Computed values

Calculations on a C atom (in C2H5; bonded to 3 H and C) of the adsorbed product of the step ZnEt2 → ZnEt* + Et* on adsorbate-free Ni(111) (adsorbate coverage of 1.20 per nm²) with r2SCAN ΔSCF on r2SCAN+rVV10 geometries (remark: its lab check passed, but had no case like this; the product may have lower forms) yield a C 1s binding energy (referenced to the Fermi level, calibrated to one measured line) of 284.37 eV.
Calculations on a C atom (in CO; bonded to O, and to Al of the surface) of the adsorbed product of the step CCTBA → CO* + C11H10Co2O5* (CCTBA dissociates at its Co-C bond) on bare α-Al2O3 (0001) substrate (adsorbate coverage of 0.73 per nm²) with HSE06 ΔSCF on r2SCAN+rVV10 geometries (remark: its lab check passed, but had no case like this; the product may have lower forms; less sure, as electrons probably drifted into a level that the hole pulls down; functionals disagree widely) yield a C 1s BE (vs. E_vac of the adsorbate-free surface, one-point calibration to experiment) of 294.28 eV.
With PBEsol ΔSCF on r2SCAN+rVV10 geometries, we obtain for a C atom (in C6H18N3Sn; bonded to 3 H and N; C-N 1.45 Å; one of 4 alike) of reacted Sn(NMe2)4 (split into C6H18N3Sn (on In) and C2H6N (on P)) on clean InP(110) (adsorbate coverage of 0.68 per nm²) (remark: its lab check passed, but had no case like this; other products may be lower) a C 1s BE (vs. E_vac of the adsorbate-free surface, one-point calibration to experiment) of 290.27 eV.
With HSE06 ΔSCF on r2SCAN+rVV10 geometries, we obtain for a C atom (bonded to O and W; one of 5 alike) of intact adsorbed W(CO)6 on bare monoclinic HfO2(-111) (coverage 0.76 per nm²) (remark: its lab check passed, but had no case like this) a C 1s BE (vs. E_vac of the adsorbate-free surface, one-point calibration to experiment) of 292.66 eV.
With HSE06 ΔSCF on r2SCAN+rVV10 geometries, we obtain for a C atom (in C5H7O2; bonded to O and 2 C; one of 2 alike) of reacted acetylacetone (enol) (split into C5H7O2 (on In) and H (on O)) on hydroxylated cubic bixbyite In2O3(111) (3.4 bridging OH/nm²) (adsorbate coverage of 0.56 per nm²) (remark: other products may be lower; less sure, as electrons probably drifted into a level that the hole pulls down) a C 1s BE (vs. E_vac of the adsorbate-free surface, one-point calibration to experiment) of 291.60 eV.
With r2SCAN ΔSCF on r2SCAN+rVV10 geometries, we obtain for a C atom (bonded to O and 2 C; one of 2 alike) of intact adsorbed acetylacetone (enol) on anatase TiO2(001) hydroxylated to 4.7 terminal OH groups/nm² (adsorbate coverage of 0.78 per nm²) (remark: the real surface's full reconstruction is left out; less sure, as electrons probably drifted into a level that the hole pulls down) a C 1s BE (vs. E_vac of the adsorbate-free surface, one-point calibration to experiment) of 293.02 eV.
With HSE06 ΔSCF on r2SCAN+rVV10 geometries, we obtain for a C atom (bonded to 3 H and Al; one of 3 alike) of intact adsorbed AlMe3 on OH/H-terminated AlN(10-10) (one OH on each top-layer Al, one H on each top-layer N) (adsorbate coverage of 1.08 per nm²) (remark: its lab check passed, but had no case like this; the surface is metastable, as it has a lower form) a C 1s BE (vs. E_vac of the adsorbate-free surface, one-point calibration to experiment) of 287.51 eV.
With r2SCAN ΔSCF on r2SCAN+rVV10 geometries, we obtain for a C atom (bonded to 3 H and C; one of 6 alike) of intact adsorbed Mo(NtBu)2(NMe2)2 on adsorbate-free Cu(111) (adsorbate coverage of 0.67 per nm²) (remark: its lab check passed, but had no case like this; the hole is probably overscreened in this small cell; a charge-transfer final state, so the main line may lie higher) a C 1s binding energy (referenced to the Fermi level, calibrated to one measured line) of 285.23 eV.
With r2SCAN ΔSCF on r2SCAN+rVV10 geometries, we obtain for a C atom (in C2H5S; bonded to 3 H and C) of reacted EtSH (split into C2H5S (on Y) and H (on O)) on hydroxylated cubic bixbyite Y2O3(111) (3.1 bridging OH/nm²) (adsorbate coverage of 0.52 per nm²) (remark: its lab check passed, but had no case like this; other products may be lower) a C 1s BE (vs. E_vac of the adsorbate-free surface, one-point calibration to experiment) of 289.12 eV.
Calculations on a C atom (bonded to H and 2 C, and to Pd of the surface) of intact adsorbed Ru(EtCp)2 on adsorbate-free Pd(111) (adsorbate coverage of 0.95 per nm²) with RPBE ΔSCF on r2SCAN+rVV10 geometries (remark: its lab check passed, but had no case like this; partly dissociated, with a bond stretched by over 18%) yield a C 1s binding energy (referenced to the Fermi level, calibrated to one measured line) of 283.88 eV.
With r2SCAN ΔSCF on r2SCAN+rVV10 geometries, we obtain for a C atom (bonded to H, N and 2 C; one of 2 alike) of intact adsorbed SiH3(NiPr2) on clean Ge(100)-p(2×2) surface with asymmetric dimers (adsorbate coverage of 0.78 per nm²) (remark: its lab check passed, but had no case like this) a C 1s BE (vs. E_vac of the adsorbate-free surface, one-point calibration to experiment) of 291.02 eV.
Calculations on a C atom (bonded to H, 2 C and Ru; one of 4 alike) of intact adsorbed Ru(EtCp)2 on adsorbate-free Rh(111) (adsorbate coverage of 1.01 per nm²) with PBEsol ΔSCF on r2SCAN+rVV10 geometries (remark: its lab check passed, but had no case like this; partly dissociated, with a bond stretched by over 18%) yield a C 1s binding energy (referenced to the Fermi level, calibrated to one measured line) of 284.70 eV.
Calculations on a C atom (bonded to 3 H and Si; one of 2 alike) of intact adsorbed SiMe2(NMe2)2 on adsorbate-free Ta(110) (adsorbate coverage of 0.81 per nm²) with PBEsol ΔSCF on r2SCAN+rVV10 geometries (remark: its lab check passed, but had no case like this; at best metastable, as a reacted form is lower) yield a C 1s binding energy (referenced to the Fermi level, calibrated to one measured line) of 284.66 eV.
Calculations on a C atom (bonded to 3 H and S) of intact adsorbed MeSH on clean, distorted cubic TaN(100) surface (adsorbate coverage of 0.65 per nm²) with PBEsol ΔSCF on r2SCAN+rVV10 geometries (remark: its lab check passed, but had no case like this; the thin slab distorts; the surface is metastable, as it has a lower form; the slab is probably too thin, so it may be 0.4 eV off) yield a C 1s binding energy (referenced to the Fermi level, calibrated to one measured line) of 286.03 eV.
Calculations on a C atom (in C4H10N; bonded to 2 H, N and C; one of 2 alike) of reacted SiH2(NEt2)2 (split into C4H12NSi (on Si) and C4H10N (on Si)) on bare Si(100), with buckled dimers (p(2×2)) (coverage 0.42 per nm²) with PBEsol ΔSCF on r2SCAN+rVV10 geometries (remark: its lab check passed, but had no case like this; other products may be lower) yield a C 1s BE (vs. E_vac of the adsorbate-free surface, one-point calibration to experiment) of 290.46 eV.
Calculations on a C atom (bonded to 2 O, and to Al of the surface) of intact adsorbed CO2 on adsorbate-free Al(111) (adsorbate coverage of 0.91 per nm²) with r2SCAN ΔSCF on r2SCAN+rVV10 geometries (remark: its lab check passed, but had no case like this; at best metastable, as a reacted form is lower) yield a C 1s binding energy (referenced to the Fermi level, calibrated to one measured line) of 285.93 eV.